DFT (LDA) predicts that Pt2AuZn3 [P4/mmm] has a computed band gap of 0.00 eV.

hybrid DFT (HSE06) gives BaCdAsH [P4/nmm] (on the lattice of BaMgAsH) a computed smallest direct gap of 1.550 eV.

mBEEF predicts that SrCa2Te2Se [C2/m] (remark: doubtful) has an electron effective mass of 0.40 m_e.

DFT (PBEsol) gives HfAu5Al4 [P4/mmm] a lowest optical phonon at the zone centre (negative if imaginary) of 25.07 cm⁻¹.